F6 Ge2 Zn1 [#147] by r²SCAN → volume 17.1 Å³ per atom
intermetallic IrPdIn2 [#225] by r2SCAN+rVV10 → magnetic moment 0.00 μB per atom